formula & system & theory & remark & segregation energy relative to a substitutional site in bulk Mo (negative = favorable segregation) [eV] \\
\hline
Pd segregated at the Σ9 (114)[1-10] symmetric tilt grain boundary in bcc Mo & X_Mo substitutional at the GB, distance to GB plane 1.3 Å, one X atom per 0.84 nm² & DFT (r2SCAN) & this method missed its lab check & -0.81 \\